* hydroxylated α-cristobalite SiO₂(101) with 4.9 single silanols per nm², reaction O-SiH3* + N2O → O-SiH2(OH)* + N2 (oxidant's insertion; following O-H* + SiH3(NiPr2) → O-SiH3* + HNiPr2; the grafted Si is bonded to one O of the surface), 1.63 nm² cell: transition-state theory on ωB97M-V//r2SCAN+rVV10 (remark: not checked against measurements) common logarithm of the rate constant in s⁻¹ for the adsorbed reactant to cross the barrier at 300 °C -5.4, common logarithm of the rate constant in s⁻¹ for the adsorbed reactant to cross the barrier at 400 °C -2.7